{"formula": "monoclinic Pd2Au2Cu", "sg": "C2/m", "case": "(110) slab, 14.1 Å slab", "xc": "DFT-r2SCAN", "surface energy per unit area [J/m2]": 1.53}
{"formula": "In4Al4P5Sb3", "sg": "Pm", "case": "neutral Sb-on-P antisite (site 5 of 5), 64-atom cell, from the pure elements", "xc": "DFT-r2SCAN", "ΔEf [eV]": 0.75}
{"formula": "orthorhombic Hf2Zr4CN5", "sg": "Pmmm", "case": "point defect O_N (site 1 of 3), 1/20 substitution", "xc": "DFT-HSE06", "density of states N(E) averaged over approximately EF ± 0.4 eV [states/eV per atom]": 0.271}
{"formula": "rutile-type iridium dioxide", "case": "point defect Co_Ir, 12.5% Co-doped", "xc": "DFT-r2SCAN", "density of states N(E) averaged over approximately EF ± 0.4 eV [states/eV per atom]": 0.463}
{"formula": "Mg12In3Bi", "sg": "P4/mmm", "case": "neutral C interstitial, 32-atom cell, from the pure elements", "xc": "PET-OMAD-S (machine-learned potential)", "ΔEf [eV]": 0.50}
{"formula": "tetragonal PdAuIn4", "sg": "P4/mmm", "case": "(101) slab, 14.9 Å slab", "xc": "r2SCAN+D3(BJ)-ATM", "surface energy per unit area [J/m2]": 0.93}
{"formula": "3R-indium monoselenide", "case": "point defect Ta_In (site 2 of 2), 1/14 substitution", "xc": "rVV10", "total magnetization of the cell [μB]": 2, "max. atomic spin moment ms [μB]": 0.895}
{"formula": "tetragonal Ti3IrCo2", "sg": "P4/mmm", "xc": "DFT-PBEsol", "density of states N(E) averaged over approximately EF ± 0.4 eV [states/eV per atom]": 1.106, "spin polarisation near the Fermi level [%]": 6.68, "max. atomic spin moment ms [μB]": 0.783}
{"formula": "orthorhombic Cs2IrOCl5", "sg": "Cmcm", "case": "(001) slab, 8.6 Å slab", "xc": "DFT-r2SCAN", "total magnetic moment per atom [μB/atom]": 0.22}
{"formula": "monoclinic calcium pyroniobate", "sg": "C2/m", "xc": "r2SCAN+rVV10", "remark": "doubtful", "harmonic mean of the directional hole effective masses [m0]": 1.931}
{"formula": "Cs2K2CdP2", "sg": "R-3m", "xc": "WC", "V/N [Å3/atom]": 39.2}
{"formula": "Li2CdSiTe4", "sg": "I-42m", "xc": "PET-OMAD-S (machine-learned potential)", "elastic stiffness c44 [GPa]": 10.36, "ω_max(Γ) of the simulation cell [1/cm]": 373.4, "isotropic Poisson ratio (VRH)": 0.337, "speed of sound (longitudinal, polycrystalline) [km/s]": 3.075, "polycrystalline transverse sound velocity [km/s]": 1.526, "θD from elastic constants [K]": 164.7}